{"compound": "P42/nmc HfO₂ with 1.56% of the anion sites occupied by N and 1.56% by H", "system": "stress-free, Hf32O62NH cell", "method": "r²SCAN+rVV10", "CN_eff(Hf)": 6.7, "mean bond length of hafnium atoms [Å]": 2.140, "CN_eff(O)": 3.3, "mean bond length of oxygen atoms [Å]": 2.141, "CN_eff(N)": 3.8, "mean bond length of nitrogen atoms [Å]": 2.119}
{"compound": "non-polar orthorhombic Hf₀.₅Zr₀.₅O₂ (space group Pbcn)", "system": "clamped to the polar phase's (011) plane at +2% biaxial strain, in its own lowest orientation, one quasi-random Hf16Zr16O64 cell", "method": "r²SCAN+rVV10", "CN_eff(Hf)": 5.9, "mean bond length of hafnium atoms [Å]": 2.079, "CN_eff(Zr)": 5.8, "mean bond length of zirconium atoms [Å]": 2.094, "CN_eff(O)": 2.9, "mean bond length of oxygen atoms [Å]": 2.087}